According to N12, the ordered Ba₂.₅Ca₀.₅Mg₂(101) surface in P4/mmm, No. 123 (4.2 Å thick layer) has a DOS within ~0.2 eV of E_F of 1.969 states/eV per atom.

According to MACE-MPA-0 (machine-learned potential), ordered SrAs₁.₅P₁.₅ in Cm, No. 8 has a formation energy per atom of -0.60 eV atom⁻¹.

According to r2SCAN+SOC, the (110) surface of TiFe2In in P4/mmm (6.4 Å film) (remark: doubtful) has a DOS within ~0.2 eV of E_F of 0.817 states/eV per atom, a max. atomic spin moment m_s of 2.593 μB and a largest orbital moment magnitude on any atom of 0.060 μB.

According to HSE03+SOC, the HgTl(110) surface in Pm-3m, No. 221 (10.6 Å thick layer) has a theoretical VBM–CBM gap of 0.00 eV.

According to GGA-PBEsol, the Co₂Zn₂Ga(100) surface in P4/mbm, No. 127 (8.8 Å thick layer) has a work function φ of 4.39 eV.

According to r2SCAN-L, a neutral W-on-Mo antisite (14-fold site) in ordered W₀.₅Mo₀.₅ in R3, No. 146 (molybdenum-rich, 32 atoms/cell) (remark: doubtful: it includes the strain energy of another functional's geometry) has an energy of formation of -0.18 eV.

According to HSE06+D3(BJ), the neutral H interstitial in ordered HfS₁.₅Se₀.₅ in P3m1, No. 156 (24-atom supercell) (remark: doubtful) has a theoretical largest E_g near the Fermi energy of 0.753 eV.

At the GGA-PBEsol level, a neutral Au vacancy (site 5 of 5) in Mg3Au12In in P4/mmm (32-atom cell, from the pure elements) shows an energy of formation of 0.50 eV.